DFT results

At the ωB97X-D3(BJ) level, the TS of the protolysis Al(CH3)2Cl(g) + PH3(g) → Al(CH3)2(PH2)(g) + HCl(g) (singlet reaction channel) shows a Al-Cl distance (breaking bond) of 2.50 Å, a Al-Cl Mayer bond order (breaking bond) of 0.45, a H-P distance (breaking bond) of 1.89 Å, a H-P Mayer bond order (breaking bond) of 0.32, a Al-P distance (forming bond) of 2.38 Å and a Al-P Mayer bond order (forming bond) of 0.81. At the hybrid DFT (HSE06) level, an O vacancy with added 2 H near the interface of monoclinic HfO2(001) on amorphous SiO2 (1.5 Å into the monoclinic HfO2 from interface 1) (remark: one site in one model; a lower state of another sort isn't counted; not checked against measurements) shows a binding energy (positive if bound) relative to 2 free H atoms (charge +2 before and after) of 6.12 eV and a binding energy (positive if bound) relative to 2 free H atoms (Fermi level at mid-gap of monoclinic HfO2) of 6.12 eV. At the B2GP-PLYP-D3(BJ)//ωB97X-D3(BJ) level, the gas-phase dissociation S(OtBu)2 → S(OtBu) + OtBu (remark: not checked against measurements) shows a bond dissociation energy at 0 K of 2.74 eV. According to ωB97M-V/SMD//B3LYP-D4, the Si-O bond-breaking step in wet etching of low-k SiCOH (modeled by the Si(CH3)(OH)2-OSiH3 cluster) by HF in water (no added explicit water, 1 mol L⁻¹ etchant, associative reaction path) (remark: this method missed its lab check) has a gas-phase electronic part of the Gibbs energy barrier at 25 °C of 65.8 kJ/mol, a continuum solvation part of the Gibbs energy barrier at 25 °C of -11.7 kJ/mol, a zero-point part of the Gibbs energy barrier at 25 °C of 10.5 kJ/mol, a thermal enthalpy part of the Gibbs energy barrier at 25 °C of -3.8 kJ/mol and an entropic (-TΔS) part of the Gibbs energy barrier at 25 °C of 35.8 kJ/mol. According to DD-r2SCAN, C_O in hexagonal La2O3 (M_tot = 1 μ_B at q = +5, M_tot = 0 μ_B at q = +4, metastable state at q = +4) (remark: one charge is never the lowest (negative U); an unsure charge correction; such barriers missed their lab check, and real ones can be far lower) has a classical capture barrier from the configuration-coordinate curves (electron capture at charge +5) of 0.73 eV and a Marcus capture barrier (electron capture at charge +5) of 0.31 eV. According to RPBE, substitutional W–V_Al pair diffusion along the Σ3 (111)[1-10] symmetric tilt grain boundary in CsCl-type IrAl (remark: not checked against measurements) has a migration barrier (along [1-10]) of 1.80 eV, a migration barrier (along [11-2]) of 1.80 eV, a migration barrier in the easiest direction minus the bulk's of -1.80 eV and a migration barrier in the easiest direction minus the bulk's, plus the segregation energy of -2.49 eV. According to optB86b-vdW on r2SCAN geometries, vacancy-mediated migration of Y in nickel silicide Ni3Si in #221 (Ni-site substitutional–vacancy pair, vacancy also on the Ni site) (remark: not checked against measurements) has a solute-vacancy binding energy (positive if they attract) of 1.37 eV. At the DD-RSH-CAM level, P_i in ferroelectric orthorhombic HfO2 (remark: the guest may have taken a host atom's site) shows a distance from the P atom to its nearest neighbour, Hf (charge -3) of 2.42 Å. According to RPBE, hydrogen segregated at the Cu(111)∥N-terminated wz-AlN(000-1) coincidence interface (one solute atom per 0.72 nm², with AlN strained -2.2% and -2.2% to fit a 13:9 surface-cell match at 13.9° rotation) (remark: not checked against measurements; an idealized interface, with no sites tried inside the AlN; the cell's two interfaces act on each other across the thin layer) has a segregation energy from an interstitial site in bulk Cu (negative if bound) (most stable site) of -1.21 eV. According to r2SCAN+rVV10//rev-vdW-DF2, SiH3SiHSiH3 adsorbed on the PF3-precovered (2.6 nm⁻²), Ni/Si-terminated NiSi(111) surface (A = 1.16 nm²) (remark: the same calculation in rev-vdW-DF2 missed its lab check on clean surfaces) has a formation energy (against SiH4(g) and H2(g)) of -0.99 eV and a change in adsorption energy from the clean surface (positive if weaker) of 0.24 eV. At the LAK on r2SCAN geometries level, an O atom (bonded to 1 Ga and 2 Zn; 3.78 Å from the defect) at an O vacancy (charge 0; the missing O was bonded to 2 Ga and 1 Zn; nearest metals Zn at 1.5 Å, Ga at 1.6 Å, Ga at 2.5 Å, Zn at 3.0 Å and Ga at 3.3 Å) in amorphous Ga-Zn oxide (Ga:Zn = 1:1) (remark: such values missed their lab check; a learned potential made the glass) shows a quadrupole coupling C_Q of ¹⁷O of 4.53 MHz. According to optB88-vdW on rev-vdW-DF2 geometries, an ordered monolayer of the phosphonic acid C6H7O3P (R-PO(OH)2 → RPO3H* + ½ H2, R = phenyl) on clean ZrN(100) (4.77 molecules/nm², 2 per cell) (remark: this kind of calculation missed its lab check; such changes were mostly too negative; noisy by about 0.05 eV) has a change in work function on coating of 0.02 eV.